DFT results

According to r2SCAN+rVV10, a free-standing (100) film of 6 cation layers cut from polar orthorhombic (Pca21) Hf0.5Zr0.5O2 (polar axis c, Hf and Zr in alternate planes, with 1 × (3 O replaced by 2 N) on each face per 26 Å² cell) (remark: not checked against measurements) has a relative cation–anion displacement at the centre of the film (positive for cations shifted towards the positive surface) of 0.007 angstrom.